Calculated properties

- YRh3Al2 in P6/mmm: PET-OMat-S (machine-learned potential) volume 17.0 Å³ per atom
- Ti4PtLi in P4/mmm: r²SCAN volume 16.7 Å³ per atom